Simulation summary

We ran r2SCAN meta-GGA on an In atom (with a share of the trapped electrons; neighbours O at 2.14, 2.14, 2.31 and 2.58 Å; H at 2.31 Å; nearest metal Zn at 2.60 Å; 2.27 Å from the defect) at an O vacancy holding one H (charge -1; as H on metal; the missing O was bonded to 1 In and 2 Ga; nearest metals Ga at 1.6 Å, In at 2.3 Å, Ga at 2.6 Å, Zn at 3.5 Å and Ga at 3.5 Å) in amorphous InGaZnO4 of low density (5.53 g/cm³) (remark: such values missed their lab check, which had only other elements; a learned potential made the glass; metals trap two of the electrons, and in HSE06 such forms are almost never as stable as charge +1; includes a lasting rearrangement of the glass) and found that its ¹¹⁵In C_Q is -374 MHz and its EFG asymmetry parameter η is 0.84. We ran LAK on r2SCAN geometries on an O atom (bonded to 3 In; 2.68 Å from the defect) at an O vacancy holding two H (charge 0; as two H on metals; the missing O was bonded to 4 In; nearest metals In at 2.1 Å, In at 2.2 Å, In at 2.3 Å, In at 2.3 Å and In at 3.4 Å) in a-InGaZnO (In:Ga:Zn = 10:1:1) (remark: such values missed their lab check; a learned potential made the glass; the sign means little, as η is near 1) and found that its C_Q (e²qQ/h) of ¹⁷O is -4.19 MHz. When one H atom on free-standing monovacancy (V_C) graphene is calculated with transition-state theory on rev-vdW-DF2 on r2SCAN+rVV10 geometries (remark: not checked against measurements; only between two bound sites, not for getting free; leaving the opening costs more; rough, by a factor of ten or more; no tunnelling), the decimal logarithm of the 25 °C crossing rate in s⁻¹ over the through-sheet barrier from the as-landed state is 2.7 and the decimal logarithm of the 400 °C crossing rate in s⁻¹ over the through-sheet barrier from the as-landed state is 8.6. When O2 adsorbed on Al/Ir-terminated IrAl(110) is calculated with detailed balance with unit sticking on rev-vdW-DF2 (remark: this method missed its lab check on binding energies; some starts fell apart, so it may be short-lived), the log10 of the desorption rate constant in s⁻¹ at 200 °C is 3.2, the log10 of the desorption rate constant in s⁻¹ at 300 °C is 5.5 and the log10 of the desorption rate constant in s⁻¹ at 400 °C is 7.1. When an isolated 1.11 nm thick (0001) slab of molybdenum phosphide (#187) (7 atomic layers, both faces Mo-terminated, with 5.5 F atoms/nm² adsorbed in an ordered layer on the top face) is calculated with r2SCAN meta-GGA (remark: magnetic here, unlike the bulk, perhaps spuriously; functionals differ widely on its moments), the density of states at the Fermi energy per conductor atom is 0.674 states/(eV atom). When substitutional N on the O site in wurtzite zinc oxide (#186) (charge 0, spin 1/2, about Cs symmetry, nucleus: Zn with 1 N at 1.96 Å and 3 O at 1.97 to 1.99 Å, 1.96 Å from the atom with the most spin) is calculated with r2SCAN on HSE06 geometries (remark: its structure isn't quite that of the measured centre), the quadrupole coupling constant of ⁶⁷Zn is -8.02 MHz and the spin density integrated over the atom's Voronoi cell is 0.030 electrons. When oxygen vacancy in 3:2:1 amorphous In-Ga-Zn oxide (In:Ga:Zn cation ratio) (174-atom sample no. 6, Fermi level at the conduction band minimum, against ½O2) is calculated with HSE06 hybrid DFT (remark: a learned potential made the glass; not checked against measurements), the combined formation (lowest) and long-range migration energy, E_f + E_b, in the +2 charge state is 3.35 eV. When the reaction C3H9OSi* + H2O → C3H10OSi + OH* at a full inhibitor layer of (dimethylamino)trimethylsilane (bound by SiMe3(NMe2) + H* → SiC3H9* + C2H7N; 3.0 per nm²) on monoclinic ZrO2(-111), hydroxylated (4.5 bridging OH per nm²) (1.33 nm² cell, gas at 10 Pa) is calculated with transition-state theory on ωB97M-V//r2SCAN+rVV10 (remark: r2SCAN+rVV10 missed its lab check on layers' densities and losses), the −k_B d ln k_des/d(1/T) of the gaseous product at 250 °C is 0.83 eV and the common logarithm of k_des in s⁻¹ for the volatile product at 250 °C is 11.6. We ran r2SCAN meta-GGA on an additional aluminum atom in the amorphous Y2Si2O7 matrix (charge +1, mean over cells) (remark: not checked against measurements; a learned potential made the glass; a lower path may be missing; charge or spin leaves the guest in some cells; an electronic state is unsure) and found that its barrier to diffuse 10 Å from its lowest-energy site is 4.28 eV. When Cs3Cu8Se6 (#12) (r2SCAN structure, axes b < c < a) is calculated with r2SCAN + spin-orbit coupling + Boltzmann transport with a constant relaxation time (remark: the same calculation in r2SCAN missed its lab check on Hall coefficients for a constant mean free path; the mean Hall coefficient's sign depends on the scattering that is assumed; so anisotropic that a polycrystal's value can lie far from the mean; numerically unsure, as it hardly conducts in one direction), the ordinary Hall coefficient R_0 in the weak-field limit at 295 K, averaged over directions (negative for electron-like carriers) is -4.34 ×10⁻¹⁰ m³/C. When monoclinic (P21/c) Hf0.5Zr0.5O2 with Sr on 6.25% of the cation sites and compensating vacancies on 3.12% of the O sites (clamped to the polar phase's (111) plane at +2% biaxial strain, in its own lowest orientation, one quasi-random Hf15Zr15Sr2O62 cell) is calculated with r2SCAN+rVV10 (remark: not checked against measurements), the average low-frequency dielectric constant at constant strain is 19.6, the ε_⊥ at constant strain (long axis ≈55°, twofold axis ≈55° to the film normal, normal within the obtuse monoclinic angle) is 20.6, the average high-frequency dielectric constant ε_∞ is 4.75, the lowest principal static κ at fixed strain is 16.9, the intermediate principal static dielectric constant at constant strain is 20.6 and the largest principal static ε_r at constant strain is 21.4. We ran PBEsol on r2SCAN geometries on glide on (111) with slip vector 1/2[1-10] in gallium phosphide (#216) (in the shuffle set, with 2×10²⁰ free electrons per cm³) (remark: not checked against measurements) and found that its unstable stacking energy, atoms relaxed only perpendicular to the fault plane is 1313 mJ/m². When the gas-phase dissociative ionization e⁻ + SO2F2 → SOF2 + O⁺ + 2 e⁻ is calculated with CCSD(T)//ωB97X-D3(BJ) (remark: not checked against measurements), the thermodynamic threshold energy at 0 K is 17.67 eV. When polar orthorhombic (Pca21) Hf0.5Zr0.5O2 with Ga on 12.5% of the cation sites and compensating vacancies on 3.12% of the O sites ((001) film at -2% biaxial strain, one quasi-random Hf14Zr14Ga4O62 cell, single domain, axis 1 the long one and 3 along the polarization as counted from fluorite) is calculated with r2SCAN+rVV10, the frozen-ion piezoelectric constant e33 is 0.49 C/m2, the internal-relaxation part of the piezoelectric stress coefficient e33 is -1.53 C/m2 and the elastic constant C33 without internal-strain relaxation is 457 GPa. When an isolated Ru atom on Rh(111) precovered with 1/4 monolayer of C is calculated with transition-state theory on PBEsol (remark: not checked against measurements; the search for paths was incomplete; the adatom is metastable, as it's lower once it enters or rearranges the surface; the added element's arrangement is assumed; the prefactor is assumed, and may be tenfold off), the single-path hopping rate in the most favorable direction at 25 °C is 2.6e-20 s⁻¹, the single-path hopping rate in the most favorable direction at 100 °C is 1.1e-13 s⁻¹, the single-path hopping rate in the most favorable direction at 250 °C is 3.9e-06 s⁻¹ and the single-path hopping rate in the most favorable direction at 400 °C is 0.065 s⁻¹. We ran scalar-relativistic r2SCAN on an isolated pair of neutral H and Cd atoms (lowest electronic state found, the interaction energy over the bare nuclei's repulsion) (remark: not checked against measurements) and found that its screening function φ(0.6 Å) is 0.0535, its screening function φ(0.7 Å) is 0.0365, its screening function φ(0.8 Å) is 0.0252, its screening function φ(0.9 Å) is 0.0172, its screening function φ(1 Å) is 0.0114 and its screening function φ(1.1 Å) is 0.00701. When a surface Si atom (bonded to 3 Si and 4 Ti, and to O of the adsorbate; level with the adsorbate-free surface's top heavy atom) beside intact adsorbed HCOOH on bare C54-phase TiSi2(001) (coverage 0.64 per nm²) is calculated with r2SCAN ΔSCF on r2SCAN+rVV10 geometries (remark: its lab check passed, but had no case like this; the thin slab distorts; the surface is metastable, as it has a lower form), the binding energy E_b of the silicon 2p3/2 level with respect to the Fermi energy after calibration to one experimental line is 99.80 eV, the Si 2p3/2 binding energy shift relative to the substrate peak is 0.82 eV, the Si 2p3/2 CLS in the initial-state approximation, relative to the substrate peak is 0.80 eV and the Si 2p3/2 final-state shift vs. the substrate line is 0.02 eV. We ran r2SCAN-D4//ωB97X-D3(BJ) on an intermediate of the gas-phase ligand exchange ZrCl4 + BH3 → ZrHCl3 + BH2Cl (singlet, with both the old and the new bonds) (remark: not checked against measurements) and found that its enthalpy relative to the separated reactants at 298 K is -80.0 kJ/mol. We ran harmonic transition-state theory on rev-vdW-DF2 on the reaction Ru(EtCp)2* → Ru(cyclo[C(CHCH3)CHCHCHCH])(EtCp)* + H* on Ru(0001) precovered with 7.5 O per nm² (1.59 nm² cell) (remark: this method missed its lab check on clean surfaces' barriers; the barrier may be too high, as the path starts above the reactants' lowest state; any barrier to entering the layer is left out; may be too fast, as any rise to the separated fragments isn't counted) and found that its log10 of the reactive sticking probability at 300 °C, assuming no blocking by the layer is -0.7. We ran PBEsol ΔSCF on r2SCAN+rVV10 geometries on an O atom (bonded to O and Al of the surface; accepting an H bond from O) of adsorbed atomic O on non-crystalline Al2O3 carrying 7.2 OH per nm² of surface (coverage 0.90 per nm²) (remark: not checked against measurements; one small patch, and a learned potential made the glass; the surface is metastable, as it has a lower form; at best metastable, as a reacted form is lower; a bond of the surface opens; less sure, as electrons probably drifted into a level that the hole pulls down) and found that its ΔBE(O 1s) vs. gas-phase H2O (reference O bonded to 2 H) is -2.45 eV. We ran HSE06 hybrid DFT on a substitutional chlorine impurity (Cl_O) in amorphous In-Ga-Zn-O of composition In:Ga:Zn = 2:3:1 (at an O site originally bonded to Ga at 1.84 Å, Ga at 1.85 Å, In at 2.16 Å, Fermi level at the conduction band minimum, against ½Cl2 and ½O2) (remark: a learned potential made the glass; not checked against measurements; one site in one model; the ion has left its site, so it's more like an interstitial near a neutral vacancy) and found that its E_f (q = -1) is 3.00 eV. When a Pca2_1 Hf0.5Zr0.5O2 (001) slab in vacuum (6 cation layers) (polar axis c, Hf and Zr in alternate planes, with 1 × (3 O replaced by 2 N) on each face per 26 Å² cell, faces named by its polarization as cut) is calculated with one-shot HSE06 on r2SCAN+rVV10 orbitals and geometries (remark: not checked against measurements), the energy of the parent bulk crystal relative to the bulk monoclinic (P21/c) phase is 66.7 meV per cation. When interstitial O in ditantalum silicide (#140) is calculated with r2SCAN + defect scattering theory (remark: not checked against measurements; spin-orbit coupling would change it), the Δρ_0,avg/c in the dilute limit is 28.1 μΩ cm per at.%, the dρ_0,a/dc (c → 0) is 32.1 μΩ cm per at.% and the specific residual resistivity along the c axis (dilute limit) is 19.9 μΩ cm per at.%. We ran RPBE + defect scattering theory on Pt on the Al site in platinum dialuminide (#225) (remark: not checked against measurements; spin-orbit coupling would change it) and found that its dilute-limit defect resistivity per at.% is 7.35 μΩ cm per at.%. We ran RPBE//rev-vdW-DF2 on MoO2Br2* → MoO2Br* + Br* on Mo(111) (remark: the barrier may be too low, as DFT didn't follow the whole path; it probably has a faster way to split) and found that its reaction barrier measured from the adsorbed reactant is 0.04 eV and its apparent activation barrier, referenced to the gas-phase reactant is -4.49 eV. We ran rev-vdW-DF2 on AlH(N(CH3)2) adsorbed at the Al-terminated (100) face of RuAl and found that its q_ads (Bader) is -0.98 e, its adsorption-induced work function change at a coverage of one adsorbate per 1.07 nm² is 0.12 eV and its largest harmonic frequency of the adsorbed species is 3007 cm-1. We ran PBE0-D3(BJ)//ωB97X-D3(BJ) on the gas-phase silylation Al(CH3CH(CH3)O)(CH3)2 + Si2H6 → Al(SiH3)(CH3)2 + SiH3OCH(CH3)2 (remark: not checked against measurements; the saddle lies below the separated products) and found that its enthalpy barrier at 298 K with respect to the free reactants on the singlet potential energy surface is 28.0 kJ/mol. We ran PBE0-D3(BJ)//ωB97X-D3(BJ) on the homogeneous gas-phase conversion of Ir(acac)(CO)2 and SiH2Cl2 into IrH(CO)2 and SiHCl2OC(CH3)(CHC(CH3)(O)) by exchange of ligands (acac: acetylacetonate) (remark: not checked against measurements; the saddle lies below the separated products) and found that its enthalpy barrier at 298 K with respect to the free reactants on the singlet potential energy surface is 84.1 kJ/mol. We ran ωB97M-V//ωB97X-D3(BJ) on gaseous Ir(CO)(PH3)⁺ (singlet, cation of: carbonyl(phosphine)iridium) and found that its ΔE_elec(triplet − singlet) is 0.22 eV. We ran r2SCAN meta-GGA on a Zn atom (bonded to 4 O; 3.87 Å from the defect) at an O vacancy (charge +2; the missing O was bonded to 1 In, 1 Ga and 2 Zn; nearest metals Ga at 2.0 Å, Zn at 2.1 Å, Zn at 2.6 Å, In at 2.7 Å and Zn at 3.2 Å) in a-InGaZnO (In:Ga:Zn = 1:1:4) (remark: such values missed their lab check; a learned potential made the glass; includes a lasting rearrangement of the glass) and found that its ⁶⁷Zn C_Q is -15.3 MHz and its EFG asymmetry parameter η is 0.69. When magnesium at the coincidence-lattice interface of copper (111) with the nitrogen-terminated (0001) face of WC-type TaN (one solute atom per 0.66 nm², matched at 4:3 surface cells, rotated by 30°, TaN strained by -0.6% and -0.6%) is calculated with DFT (PBEsol) (remark: the same calculation in r2SCAN missed its lab check; an idealized interface, with no sites tried inside the TaN; the fracture surfaces are metastable), the Rice-Wang embrittlement energy per solute atom, signed negative for embrittlers and positive for cohesion enhancers, solute ending up on the Cu fracture surface is 0.45 eV. When Ca-doped polar orthorhombic ZrO2 (Pca2₁) with Ca on 3.12% of cation sites and charge-compensating vacancies on 1.56% of O sites (clamped to the polar phase's (001) plane at +1% biaxial strain, in its own lowest orientation, one quasi-random Zr31CaO63 cell) is calculated with r2SCAN+rVV10, the V per cation is 34.34 Å^3 and the mean in-plane stress (tensile positive) is 2.2 GPa.